Computed values

With LDA, we obtain for CaMg5Cu2 (Immm) a density of states N(E) averaged over approximately EF ± 0.2 eV of 0.471 states/eV per atom. With r2SCAN, we obtain for As2SbSe6(010) (C2/c) (10.4 Å thick film) a density of states N(E) averaged over approximately EF ± 0.2 eV of 0.358 states/eV per atom. Calculations on intermetallic MoRu4Al3 (I4/mmm) with HSE06 yield a density of states N(E) averaged over approximately EF ± 0.2 eV of 0.235 states/eV per atom. With PBEsol, we obtain for the (001) surface of Mn2Fe (C2/c) (3.9 Å film) a density of states N(E) averaged over approximately EF ± 0.2 eV of 1.144 states/eV per atom.